Calculated properties

With DFT-HSE06, we obtain for a (010)-oriented Mo2 Ni1 W3 surface (Amm2, #38) (6.4 Å thick) (remark: doubtful: it includes the strain energy of another functional's geometry) a surface energy per unit area of 3.34 J/m2.
Calculations on the (010) surface of CaYCuTe3 (P21/m) (6.3 Å film) with HSE12s yield a calculated energy gap of 0.93 eV.
Calculations on Na on the Ta site (next to 4 N and 2 O) in N1 O1 Ta1 (C2/m, #12) (1 out of 16) with PET-OMat-S (machine-learned potential) yield a ΔE_sub of 6.51 eV.
Calculations on a (100)-oriented Cu2 Mg1 Se4 Si1 surface (I-42m, #121) (14.2 Å thick) with DFT-r2SCAN yield a mean nearest-neighbor separation of 2.324 angstrom, a film thickness t from the outermost nuclear positions of 14.42 angstrom and a shortest interatomic contact of 2.210 angstrom.
Calculations on a neutral missing Se atom (site 1 of 4) in Re1 Se8 Ta3 (Imm2, #44) (pure-element reservoirs, 24-atom supercell) with r2SCAN+rVV10 yield a formation energy of 3.42 eV.
With HSE06+D3(BJ), we obtain for a neutral H interstitial in alpha-CuP2O4H4 (pure-element reservoirs, 44-atom supercell) (remark: doubtful: it includes the strain energy of another functional's geometry) a formation energy of 0.85 eV.
With LMBJ, we obtain for a neutral missing Si atom in Ge1 Mg2 O6 Si1 (P21/c, #14) (40-site supercell) a total magnetic moment per cell of 4 μ_B and a max. atomic spin moment m_s of 0.765 μ_B.
With DFT-HSE06, we obtain for a (010)-oriented Cu2 Hf1 Se4 Tl2 surface (C2/m, #12) (5.8 Å thick) a mean nearest-neighbor separation of 2.544 angstrom, a film thickness t from the outermost nuclear positions of 6.610 angstrom and a shortest interatomic contact of 2.382 angstrom.
Calculations on a (100)-oriented Ga1 In1 S1 Se1 surface (Pmn21, #31) (7.8 Å thick) with HLE16 yield an E_vac − E_CBM of 5.46 eV.
With DFT-PBEsol, we obtain for scandium digermanide (Cmcm, #63) an electronic density of states near the Fermi level (within about 0.2 eV) of 0.381 states/eV per atom.
Calculations on a neutral Zn vacancy (next to 4 Ga and 8 Pd) in MgPd4Zn2Ga (P4/mmm) (32-atom cell) with vdW-DF-cx yield an electronic density of states near the Fermi level (within about 0.4 eV) of 0.287 states/eV per atom.
Calculations on Te substituting for Br (site 2 of 2) in Rb2TaF2Br4 (C2/m) (1 in 16) with DFT-PBEsol yield a ΔE_sub of 1.24 eV.
Calculations on the (001) surface of YRh4Ge2 (P42/mnm) (9.6 Å film) with HISS yield a work function φ of 4.42 eV.
Calculations on PbCdSn2TeSe3 (Pmmm) with DFT-r2SCAN yield an E_f of -0.47 eV atom⁻¹.
Calculations on a neutral Ta vacancy in TaSe2H (R3m) (28-atom cell) with r2SCAN+D3(BJ) (remark: doubtful) yield a total magnetic moment per cell of 0.037 μ_B and a max. atomic spin moment m_s of 0.306 μ_B.
Calculations on Zr substituting for Sr in tetragonal SrHfO3 (I4/mcm) (1 in 8) with DFT-r2SCAN yield a total magnetic moment per cell of 2 μ_B and a max. atomic spin moment m_s of 0.939 μ_B.